DFT results

We ran ωB97X-D3(BJ) on gaseous CuCl(N2)⁺ (doublet, cation of: chloro(dinitrogen)copper) and found that its Cu-Cl distance is 2.076 Å, its Cu-N distance (center to ligand) is 1.978 Å and its Cl-Cu-N angle is 172 degrees.

We ran rev-vdW-DF2 on an ordered monolayer of the carboxylic acid C13H10O2 (R-COOH → RCOO* + ½ H2, R = biphenyl-4-yl) on pristine TiN(100) (2-molecule cell, 3.2 molecules/nm²) (remark: this kind of calculation missed its lab check) and found that its monolayer thickness (from the uncoated surface's top atom to the molecules', not counting H) is 8.7 Å.

When gaseous Ga(OiPr) (name: isopropoxogallium) is calculated with ωB97M-V without VV10//ωB97X-D3(BJ), the dipole moment is 0.88 D.

We ran HSE06+D3(BJ) on H_i near the a-HfO2/1L-WSe2 interface (distance to interface 2 = 6.7 Å, in a-HfO2, CN(O) = 1 at q = +1, CN(Hf) = 2 at q = -1) (remark: one site in one model; this method missed its lab check; includes rebonding) and found that its mass-weighted displacement ΔQ between the charge states (+1/-1) is 16.4 amu^½ Å.

We ran r²SCAN+rVV10 on r²SCAN geometries on an interstitial metal atom, Zn, in organosilicate low-k dielectric (SiCOH) with [CH3]/[Si] = 2/3 (in the 0 charge state, mean over the most stable site of each cell) (remark: not checked against measurements; the glass is a bond-switching model) and found that its solution energy (against bulk Zn) is 1.43 eV and its solution energy (against a free Zn atom) is -0.26 eV.

We ran RPBE ΔSCF on r²SCAN+rVV10 geometries on a C atom (in C8H10O2Ru; bonded to 2 H, C and Ru; one of 2 alike) of the adsorbed product of the step Ru(dmbd)(CO)3 → Ru(dmbd)(CO)2* + CO* (dmbd = 2,3-dimethylbutadiene) on Ru(0001), with a quarter layer of O in hcp hollows (2×2) (coverage 0.99 per nm²) (remark: not checked against measurements; the product may have lower forms) and found that its core-level C 1s binding-energy shift (relative to C bonded to 2 H, C and Ru in gaseous Ru(dmbd)(CO)3, after adding the adsorbate-free surface's work function) is -1.21 eV.

When the gas-phase reaction SiMe3(SMe) → SiMe3 + SMe is calculated with ωB97M-V//PBE0-D3(BJ) (remark: not checked against measurements), the bond dissociation enthalpy at 298 K is 380.8 kJ/mol, the Gibbs energy of reaction at 298 K and 1 bar is 332 kJ/mol, the Gibbs energy of reaction at 500 K and 1 bar is 297 kJ/mol and the Gibbs energy of reaction at 700 K and 1 bar is 263 kJ/mol.

When a Ga atom (bonded to 3 C, and to O of the surface) of intact adsorbed GaEt3 on α-cristobalite SiO2(101) surface with 4.9 single silanol groups per nm² (at a coverage of 0.61/nm²) is calculated with r²SCAN+rVV10, the shortest bond length Ga-C is 1.98 Å, the longest bond length Ga-C is 2.00 Å, the bond length Ga-O (to the surface) is 2.21 Å and the height above the adsorbate-free surface's top heavy atom is 2.0 Å.

We ran r²SCAN+rVV10 on the reaction Al* + F* + H2(g) → AlH* + HF(g) at a top Al atom (originally bonded to 3 O and 3 F) on surface-fluorinated α-Al2O3(0001), 15.3 F nm⁻² (A = 1.37 nm² per surface cell) (remark: not checked against measurements) and found that its reaction energy of the ligand's uptake is 2.21 eV.

We ran r²SCAN with HSE06 band edges on an indium-for-niobium substitution in ferroelectric LiNbO3 (remark: a further charge may be stable) and found that its lowest stable charge is -2 e.

We ran LAK on r²SCAN geometries on carbon-doped InAs (F-43m) with a dopant concentration of 2.8×10²⁰ atoms/cm³ (1.56% of the arsenic replaced) (periodic doping, neutral charge state, lattice vectors held at pristine r2SCAN+rVV10 values, SOC off) (remark: not checked against measurements) and found that its Fermi level below the valence band edge (undoped host with as many holes in jellium) is 0.111 eV.

When tricarbonyl(2,3-dimethylbutadiene)ruthenium adsorbed on a full inhibitor layer of acetylacetone (enol) (bound by Hacac + NH2* → C5H7O2* + NH3; 3.4 per nm²), less one molecule per cell, on amorphous Si3N4 surface with 4.3 NH2 nm⁻² and 4.3 NH nm⁻² (at a gas pressure of 10 Pa, in a 1.16 nm² simulation cell) is calculated with transition-state theory on HSE06-D3(BJ)//r²SCAN+rVV10 (remark: not checked against measurements; one patch of a glass that a learned potential made; the slab has a lower form; with estimated vibrations), the log10 of the equilibrium fractional coverage by the intact molecule, ignoring reactions (250 °C) is -8.6.

We ran r²SCAN + SOC on intermetallic La2Rh7 (R-3m, no. 166) (cell and coordinates from the r²SCAN meta-GGA) and found that its mean Fermi velocity is 3.02 ×10⁵ m/s.

When gaseous SiH2(SMe2)⁺ (doublet, cation of: (dimethyl sulfide)dihydridosilicon) is calculated with ωB97X-D3(BJ), the zero-point energy is 2.564 eV.

We ran CCSD(T) with measured sublimation enthalpies and rev-vdW-DF2's formation energy of the solid on the reaction TaBr5(g) + 3/2 Si3H8(g) → TaSi2(s) + 5/2 SiBr2(g) + 6 H2(g) and found that its reaction enthalpy at 298 K is 1.10 eV.

We ran r²SCAN+rVV10 on the reaction O-H* + HfCp2Me2 → O-Hf(C5H5)Me2* + CpH (HfCp2Me2 = bis(cyclopentadienyl)dimethylhafnium) on amorphous MoO3 with an OH density of 4.1 nm⁻², as a model of native Mo oxide (slab cell with a surface area of 1.46 nm²) (remark: not checked against measurements; one patch of a glass that a learned potential made) and found that its reaction energy (from the separated reactants to the separated products) is -0.67 eV.

When the hydrogen interstitial in zinc-blende GaP (F-43m, no. 216) (at the energy minimum of the migration path) is calculated with r²SCAN (remark: not checked against measurements), the lowest principal value of the elastic dipole (positive if it expands the crystal) (charge +1, Fermi level at the valence band top) is 4.8 eV, the middle principal value of the elastic dipole (positive if it expands the crystal) (charge +1, Fermi level at the valence band top) is 4.8 eV and the highest principal value of the elastic dipole (positive if it expands the crystal) (charge +1, Fermi level at the valence band top) is 9.6 eV.

We ran r²SCAN on interstitial H (charge 0; as H on metal; nearest metals Zn at 1.7 Å, Ga at 2.0 Å, Zn at 2.3 Å, Ga at 2.5 Å and Ga at 3.4 Å) in amorphous 1:1:2 indium-gallium-zinc oxide (remark: not checked against measurements; a learned potential made the glass; the structure isn't a minimum in HSE06; this form is never the stable one in HSE06) and found that its standard deviation of the whole ESR pattern from In, Ga and H hyperfine splittings is 15.2 mT, its standard deviation of the whole ESR pattern from In, Ga and H hyperfine splittings (without the nucleus that adds most) is 6.6 mT and its participation ratio of the spin (as a share of a cell of about 160 atoms) is 0.040.

We ran DD-RSH-CAM on a zinc-for-yttrium substitution in bixbyite Y2O3 (24d site, 6-fold O coordination, mean distance 2.28 Å) (remark: a charge may not be stable; this method missed its lab check on levels) and found that its zero phonon line (electron capture at charge 0) is 4.69 eV, its relaxation energy (electron capture at charge 0) is 1.44 eV, its mean phonon energy (electron capture at charge 0) is 48 meV, its lower bound on the Huang Rhys factor (electron capture at charge 0) is 29.9, its classical barrier to nonradiative capture (electron capture at charge 0) is 1.84 eV and its emission peak if radiative (electron capture at charge 0) is 3.26 eV.

We ran r²SCAN+rVV10 on lead-doped o-HfO2 (Pbcn), dopant content 9.38% of cation sites, compensating oxygen-vacancy content 4.69% of oxygen sites (fully relaxed, single Hf29Pb3O61 SQS) (remark: not checked against measurements) and found that its calculated band gap (counting any defect levels) is 3.68 eV.

When Hf0.5Zr0.5O2:(Gd,Ta) in the polar Pca2₁ phase, on 6.25% and 6.25% of cation sites respectively (stress-free, single Hf14Zr14Gd2Ta2O64 special quasirandom structure, lowest-barrier path found without constraints for polarization reversal in 32 formula units) is calculated with HSE06 on r²SCAN+rVV10 geometries (remark: 4f levels left out), the calculated band gap (at the transition state) is 5.53 eV.

When an In atom (bonded to 6 O at 2.09 to 2.38 Å) in amorphous InGaZnO4 (cooled at 270 K/ps) (defect-free, quenched sample 6) is calculated with r²SCAN (remark: such values missed their lab check, which had only other elements; a learned potential made the glass), the quadrupole coupling C_Q of ¹¹⁵In is 190 MHz and the field-gradient asymmetry η is 0.76.

When the reaction CHCHO* → HCO* + CH* on Co(0001) is calculated with optB88-vdW//rev-vdW-DF2 (remark: the same calculation in rev-vdW-DF2 missed its lab check), the activation barrier from the adsorbed reactant is 0.73 eV.

We ran DFT-LDA on yttrium-doped Al0.75Sc0.25N, hexagonal BN-like polymorph with planarity enforced, 8.33% cation-site doping (on a wurtzite-phase (0001) template at -1% epitaxial strain, single quasirandom Al32Sc12Y4N48 supercell) (remark: not checked against measurements) and found that its energy relative to the wurtzite film is 297.3 meV per formula unit.